Computed values

- C1 Ge1 Sn1 Ti1 (P3m1): MACE-MPA-0 (machine-learned potential) (remark: doubtful: it relaxed to a cell whose proportions differ from the given one's by over 8%; without LO-TO splitting) ω_max(Γ) 620 cm-1
- Co1 Mn1 Ni2 (Pmmm), +1.5% strain along [010], no Poisson relaxation: LDA density of states within about 0.2 eV of the Fermi energy 1.359 states/eV per atom, ⟨vF⟩ 1.999 10⁵ m/s, spin polarization P close to the Fermi level 0.31 %, highest spin magnetic moment among all atomic sites 2.722 μB
- Ge2ZrTiO8 (P2), +0.75% biaxial strain in the (001) plane: r2SCAN electron band mass 1.91 m_0
- Ba1 O6 S1 Sn1 (F-43m): LDA VRH shear modulus G 97.62 GPa, modulus of elasticity (Hill average) 241.3 GPa, single-crystal elastic constant C11 296.5 GPa, single-crystal elastic constant C12 80.07 GPa, single-crystal elastic constant C44 91.13 GPa, Hill-averaged Poisson ratio 0.236
- Ca2 Cl1 Sb1 (P3m1): WC computed band gap Eg 1.37 eV
- F1 Na1 Nb4 O5 (P4/mmm), -2% (001) biaxial strain: WC density of states within about 0.4 eV of the Fermi energy 0.244 states/eV per atom
- Al1 Ga1 N2 (R-3m): r2SCAN lowest zone-centre optic mode frequency (negative when imaginary) 132.6 cm-1
- Se1 Te1 Zn2 (P3m1): LDA harmonic mean of the directional hole effective masses 0.200 m_0, VRH shear modulus G 27.53 GPa, modulus of elasticity (Hill average) 71.85 GPa, single-crystal elastic constant C11 100.2 GPa, single-crystal elastic constant C12 45.48 GPa
- MnB4 (Pnnm), no spin: PBEsol computed band gap Eg 0.00 eV
- Al4 B1 In1 N6 (P3m1): PBEsol E_form -0.98 eV/atom
- Ga4AlP5 (I-4m2): r2SCAN static relative permittivity 11.0
- Fe1 Pd2 Pt1 (Fmmm), alternating spin-up and spin-down (001) planes: PBE V/N 14.7 Å3/atom